Simulation summary

Within r2SCAN meta-GGA, a neutral Pt_i center in Pt4SbSrZn [No. 2] (42-atom cell) is found to have a density of states within about 0.4 eV of the Fermi level of 0.303 states/eV per atom. Within HSE06 hybrid DFT, Sc substituting for Hf in HfCoSi [Pnma] (1 in 8) is found to have a density of states within about 0.4 eV of the Fermi level of 0.478 states/eV per atom. Within GAM, a Ca_Y center in Pd7Y [No. 225] (1 in 4) is found to have a density of states within about 0.4 eV of the Fermi level of 1.176 states/eV per atom. Within r2SCAN+rVV10, a Ti_Ca center (17-fold site) in CaSi3 [No. 139] (1 in 16) is found to have a density of states within about 0.4 eV of the Fermi level of 0.335 states/eV per atom. Within mBEEF, Al2FeMn4V [No. 123] (remark: doubtful) is found to have a density of states within about 0.4 eV of the Fermi level of 0.586 states/eV per atom, a spin polarisation near the Fermi level of -4.65 % and a largest spin moment on one atom of 2.797 μB. Within DFT (PBEsol), GaNiRuV [No. 119] is found to have a density of states within about 0.4 eV of the Fermi level of 0.763 states/eV per atom. Within HSE06 hybrid DFT, a Ta_W center in Rh3W [No. 194] (1 in 6) is found to have a density of states within about 0.4 eV of the Fermi level of 0.520 states/eV per atom. Within HSE12s, a neutral V_Bi center in Bi3Zr4 [No. 220] (28-atom cell) is found to have a density of states within about 0.4 eV of the Fermi level of 0.625 states/eV per atom. Al3Co2Cu [No. 123] was studied in HSE06 hybrid DFT, where its density of states within about 0.4 eV of the Fermi level equals 0.236 states/eV per atom. Within r2SCAN meta-GGA, a Hf_Ca center in Ca2GaPt7Si3 [No. 119] (1 in 4) is found to have a density of states within about 0.4 eV of the Fermi level of 0.301 states/eV per atom. Within N12, a Si_Ga center (5-fold site) in Cu4Ga3La2Sn [No. 21] (1 in 9) is found to have a density of states within about 0.4 eV of the Fermi level of 0.533 states/eV per atom. Within MGGAC, Fe3MnNi3Pt [No. 44] is found to have a density of states within about 0.4 eV of the Fermi level of 0.632 states/eV per atom, a spin polarisation near the Fermi level of -59.48 % and a largest spin moment on one atom of 3.585 μB. Within WC, a Sn_Zn center in Al3Ca2Ga4Zn [No. 115] (1 in 4) is found to have a density of states within about 0.4 eV of the Fermi level of 0.227 states/eV per atom. A Nb_W center (site 2 of 2) in Cr2N5W3 [No. 187] (1 in 12) was studied in HSE06 hybrid DFT (remark: doubtful: the cell isn't fully relaxed), where its density of states within about 0.4 eV of the Fermi level equals 0.547 states/eV per atom. Within OFR2, a Ta_Hf center (next to 9 Hf, 1 Mo and 4 Pd) in Hf4MoPd [No. 123] (1 in 16) is found to have a density of states within about 0.4 eV of the Fermi level of 1.145 states/eV per atom. Within r2SCAN meta-GGA, Hg substituting for Li in MgLi3 [Pm-3m] (1 in 24) is found to have a density of states within about 0.4 eV of the Fermi level of 0.384 states/eV per atom. Sb substituting for Sn in SnGe4 [Imma] (1 in 6) was studied in vdW-DF-cx, where its density of states within about 0.4 eV of the Fermi level equals 0.203 states/eV per atom. Within AM05, a Sn_In center (site 1 of 5) in AgBa2In7 [No. 21] (1 in 21) is found to have a density of states within about 0.4 eV of the Fermi level of 0.373 states/eV per atom. A Ti_W center in Mo4Nb3W [No. 123] (1 in 4) was studied in DFT (PBEsol), where its density of states within about 0.4 eV of the Fermi level equals 0.636 states/eV per atom. Within DFT (PBEsol), a neutral N vacancy (site 1 of 2) in Hf4CN3 [P4/mmm] (32-atom cell) is found to have a density of states within about 0.4 eV of the Fermi level of 0.302 states/eV per atom. A Cu_Ag center (next to 6 Ag and 6 Pt) in Ag3Pt2 [No. 166] (1 in 21) was studied in BEEF-vdW, where its density of states within about 0.4 eV of the Fermi level equals 0.404 states/eV per atom. A neutral Mg_i center in IrMgO6Sr [No. 149] (27-atom cell) was studied in r2SCAN meta-GGA, where its density of states within about 0.4 eV of the Fermi level equals 0.588 states/eV per atom. Fe2SSe [P4mm] was studied in DFT-LDA (remark: doubtful), where its density of states within about 0.4 eV of the Fermi level equals 0.710 states/eV per atom. Within r2SCAN meta-GGA, CoRu5W2 [No. 38] is found to have a density of states within about 0.4 eV of the Fermi level of 0.880 states/eV per atom.